amorphous GaZnO_x (Ga/Zn = 1/2), Zn atom (bonded to 4 O; 3.97 Å from the defect) at interstitial H (charge -1; as a hydroxyl; nearest metals Ga at 2.3 Å, Zn at 2.3 Å, Zn at 2.4 Å, Zn at 2.6 Å and Zn at 2.7 Å) by r2SCAN meta-GGA (remark: such values missed their lab check; a learned potential made the glass; metals trap two of the electrons, and in HSE06 such forms are almost never as stable as charge +1; includes a lasting rearrangement of the glass) → C_Q (e²qQ/h) of ⁶⁷Zn 35.8 MHz, electric-field-gradient (EFG) asymmetry η 0.32
the gas-phase reaction Ti(NMe2)3(OMe) → Ti(NMe2)3 + OMe by ωB97M(2)//PBE0-D3(BJ) (remark: not checked against measurements) → ΔH$_{diss}$(298 K) of the bond 444.8 kJ/mol
polar orthorhombic (Pca21) HfO$_2$ with Sc on 6.25% of the cation sites and Ta on 6.25% of the cation sites, fully relaxed, one Hf$_{28}$Sc$_2$Ta$_2$O$_{64}$ SQS, uniform switching through the tetragonal P4_2/nmc structure by r2SCAN+rVV10 (remark: this method missed its lab check; real films switch at far lower fields) → intrinsic coercive field for forward switching, from the steepest slope of the energy path 17.5 MV/cm, intrinsic coercive field from the maximum slope of the switching path, backward 20.0 MV/cm
gas-phase ligand exchange between TaBr$_5$ and Al(C$_2$H$_5$)$_3$ to form Ta(C$_2$H$_5$)Br$_4$ and Al(C$_2$H$_5$)$_2$Br by ωB97X-D3(BJ) → Ta–Br bond distance (reacting bond, first reactant) 2.46 angstrom, Mayer's bond order for the reacting tantalum-bromine bond in the first-listed reactant 1.15, Hirshfeld charge of Ta in the first reactant 0.48 e, second reactant's reacting Al–C bond length 1.96 angstrom, MBO(Al–C) for the reacting bond in the second reactant 1.03, Hirshfeld charge of the aluminum atom in the second reactant 0.57 e
one added water molecule (whole or as two hydroxyls) in amorphous Ga-Zn oxide (Ga:Zn = 1:5), at a site beside a void where it rests at charge 0 as two hydroxyls, with O bonded to Ga at 1.90 Å, Zn at 2.01 Å, Zn at 2.10 Å, and O bonded to Zn at 1.95 Å, Zn at 2.06 Å by r2SCAN meta-GGA (remark: a learned potential made the glass; not checked against measurements, and a related check on crystals missed; one site in one model; includes a lasting rearrangement of the glass) → energy of two hydroxyls relative to the intact molecule -0.50 eV
gaseous GaF3(SMe2), name: (dimethyl sulfide)trifluorogallium by binary-encounter-Bethe (BEB) theory on Hartree-Fock orbitals with an ωB97M-V threshold (remark: not checked against measurements) → maximum total EI cross section 13.1 Å², position of the maximum in the electron ionisation cross-section 96 eV
RP-structured Ca$_2$HfO$_4$, at zero stress by GGA-PBEsol (remark: not checked against measurements) → energy relative to 1 perovskite CaHfO3 + 1 rock-salt CaO 225.0 meV per formula unit
fluorinated m-ZrO$_2$(-111), F areal density 18.0 × 10¹⁴ cm⁻², reaction Zr(NMe2)* + 3 F* → Zr vacancy + ZrF3(NMe2)(g) at a top Zr atom (originally bonded to already come out onto the surface, 6.4 Å from its site, and has 6 F), reconstructed surface, 1.33 nm² cell by r2SCAN+rVV10 (remark: not checked against measurements; includes a rearrangement of the surface; the surface has many rebuilt forms, and lower ones may exist; the surface is metastable, as it has a lower form) → ΔE$_{des}$ of the etch product 2.94 eV
amorphous InGaO_x (In/Ga = 2/1), O atom (bonded to 4 In at 2.12 to 2.30 Å), defect-free, melt-quenched sample 2 by r2SCAN with semicore states (remark: such values missed their lab check; a learned potential made the glass) → C_Q (e²qQ/h) of ¹⁷O -2.00 MHz
bare m-HfO$_2$(-111) with adsorbed MoF$_6$, coverage 0.76 per nm², reacted: split into MoF5 (on Hf and O) and F (on Hf), 1 Mo-F bond opened by r2SCAN+rVV10 (remark: not checked against measurements; other products may be lower) → reactive adsorption energy relative to the gas-phase molecule (negative = exothermic) -3.42 eV
SrF$_2$ surface with (111) orientation, reaction Sr(acac)* + F* + Hacac(g) → Sr(acac)2* + HF(g) at a top Sr atom (originally bonded to 7 F), 1.29 nm^2 surface supercell by HSE06-D3(BJ)//r2SCAN+rVV10 (remark: not checked against measurements; crowded by its periodic images) → reaction energy of the ligand uptake step 0.19 eV
amorphous SiO$_2$ bearing 4.1 OH groups per square nanometer, Si atom (in a molecule with no bond to the surface; bonded to 3 O and C) of intact adsorbed Si(nPr)(OMe)3, coverage = 0.69/nm2 by PBEsol ΔSCF on r2SCAN+rVV10 geometries (remark: not checked against measurements; one small patch, and a learned potential made the glass; the surface is metastable, as it has a lower form) → core-level Si 2p3/2 binding-energy shift (relative to Si bonded to 3 O and C in gaseous Si(nPr)(OMe)3) 0.29 eV
Al$_2$O$_3$/Si(001) interface with a nearby oxygen vacancy, 3.8 Å into the amorphous Al2O3 from interface 2, the lower (001) face of Si against Al2O3, at a site bonded to 3 Al, Fermi level at the VBM of Si, against O2 molecules by HSE06 hybrid DFT (remark: one site in one model; includes a wider rearrangement of the stack; not converged with the cell's size; an unsure charge correction; a lower structure may be missing; not checked against measurements) → E$_f$ (q = +2) 5.11 eV
O interstitial in amorphous In-Ga-O (In:Ga = 3:1), charge 0, as a peroxide ion, with O bonded to In at 2.20 Å, In at 2.24 Å, and O bonded to Ga at 1.89 Å, In at 2.14 Å by r2SCAN meta-GGA (remark: a learned potential made the glass) → bond distance R_O–O 1.457 angstrom, wavenumber of the highest harmonic normal mode of the defect in a frozen host 940 cm^-1, average Bader charge of those O atoms -0.70 e
an antiparallel bilayer of HfS2 in AbC AcB stacking, under a vertical pressure of 8 GPa, sites lettered from the bottom, anions in capitals by HSE06 on r2SCAN+rVV10 geometries (remark: not checked against measurements) → valence band edge vs. the vacuum level above the top surface (at 0.21 of the way along Γ→K) -6.884 eV, layer 1 character of the valence-band maximum (bottom layer = 1) 49 %, layer 2 character of the valence-band maximum (bottom layer = 1) 51 %, M-valley conduction band edge E$_c$ relative to the vacuum level on the upper side -4.950 eV, share of the CBM partial charge density in layer 1 from the bottom 59 %, share of the CBM partial charge density in layer 2 from the bottom 41 %
4-layer stack of H-MoTe2 in AbA BaB AbA BaB stacking, stacking order: bottom → top, anions: uppercase by optB86b-vdW (remark: not checked against measurements) → interplanar spacing across the van der Waals gap between layers 1 and 2 from the bottom 3.409 angstrom, interplanar spacing across the van der Waals gap between layers 2 and 3 from the bottom 3.415 angstrom, interplanar spacing across the van der Waals gap between layers 3 and 4 from the bottom 3.409 angstrom
clean GaAs(110), C atom (bonded to 3 H and C) of intact adsorbed EtSH, coverage = 0.74/nm2 by HSE06 ΔSCF on r2SCAN+rVV10 geometries (remark: its lab check passed, but had no case like this) → C 1s core-electron binding energy (CEBE) from the adsorbate-free substrate's vacuum level on a scale anchored to one measured line 290.36 eV
amorphous In-Ga-Zn oxide (In:Ga:Zn = 1:3:2), Ga atom (bonded to 5 O; 3.78 Å from the defect) at interstitial H (charge -1; as H on metal; nearest metals Ga at 1.6 Å, Ga at 2.4 Å, Zn at 2.4 Å, Ga at 2.8 Å and Zn at 2.9 Å) by LAK on r2SCAN geometries (remark: such values missed their lab check; a learned potential made the glass; usually not the lowest form at this charge; includes a lasting rearrangement of the glass) → ⁷¹Ga quadrupolar coupling constant C_Q 25.6 MHz
surface reaction AlH$_3$(N(CH$_3$)$_3$)(ads) → AlH$_3$(ads) + N(CH$_3$)$_3$(ads) on Al$_3$Ta(110) with Al termination by rev-vdW-DF2 (remark: this method missed its lab check) → forward barrier E$_a$,fwd, referenced to the adsorbed reactant 0.57 eV, energy of the activated complex relative to the reactant in the gas phase -1.03 eV
clean (110) facet of Mo, Mo(CO)6 adsorbed on a full inhibitor layer of pivalic acid (bound by tBuCOOH → C5H9O* + O* + ½ H2; 2.6 per nm²), less one molecule per cell,, simulation cell cross-section 1.54 nm² by r2SCAN+rVV10 → shortest O–Mo distance between the molecule and the surface (O in the molecule, Mo in the surface) 2.22 angstrom, Δz of the precursor's Mo from the undisturbed layer's top heavy atom, positive above it 1.3 angstrom, q$_{Bader}$ of the adsorbed molecule -0.15 e
Ti$_3$SiC$_2$ (P6$_3$/mmc), aluminum diffusing by the vacancy mechanism, on the Si sublattice, in a pair with one Si vacancy by RPBE on r2SCAN geometries (remark: the same calculation in r2SCAN missed its lab check; diffusion in real samples may be far faster) → E$_a$ for diffusion, equilibrium c$_v$, vs. bulk Si 2.97 eV
*CH$_4$ → *CH$_3$ + *H on CoSi$_2$(111) (Si-terminated) by RPBE//rev-vdW-DF2 (remark: not checked against measurements) → ΔE$_{rxn}$ (species adsorbed separately) 0.15 eV
monoclinic P21/c Hf$_{0.5}$Zr$_{0.5}$O$_2$ doped with 12.5% Ce on the cation sites, epitaxial constraint: polar phase (001), biaxial strain +2%, orientation of lowest energy for this phase, 1 SQS, Hf$_{14}$Zr$_{14}$Ce$_4$O$_{64}$ by r2SCAN+rVV10 → mean Z* of Ce 5.47 e, mean Z* of Hf 5.24 e, mean Z* of Zr 5.31 e, mean Z* of O -2.65 e
Ge-substituted InAs (F-43m, 3.12% Ge occupancy on the In site, 5.6×10²⁰ cm⁻³), neutral dopants in a periodic supercell, lattice constants fixed at the undoped r2SCAN+rVV10 values, without SOC by HSE06 on r2SCAN geometries (remark: this method missed its lab check) → optical bandgap increase with E$_F$ raised rigidly in the undoped host bands to give the same electron count 1.467 eV, rigid-band electron optical effective mass of the undoped host at equal carrier density 0.230 m0, bare plasma energy for the same number of electrons in the rigid bands of the undoped host 1.83 eV